amorphous In-Ga-Zn oxide (In:Ga:Zn = 3:2:1), O atom (bonded to 2 Ga and 2 Zn at 1.83 to 2.14 Å), defect-free, quenched sample 8 by HSE06 on r2SCAN geometries (remark: such values missed their lab check; a learned potential made the glass) => ¹⁷O C_Q 3.74 MHz
amorphous HfSiO4 network, reaction Si-O + NH3 → Si-NH2 + H-O of one molecule with one Si-O bond, one 1.62 Å bond taken as typical, in a 138° Si–O–Si linkage with 4 O on the attacked Si and 2 Si on the leaving-group O, reactant state with the molecule nearby by r2SCAN+rVV10 (remark: a learned potential made the glass; other bonds change too) => interatomic distance from the attacked Si center to the leaving-group O 1.62 angstrom, distance of the molecule's nitrogen atom from the attacked silicon atom 3.34 angstrom, distance d(N–H) between the molecule's N and the H being transferred 1.02 angstrom, d(O_leaving–H_transferred) 3.52 angstrom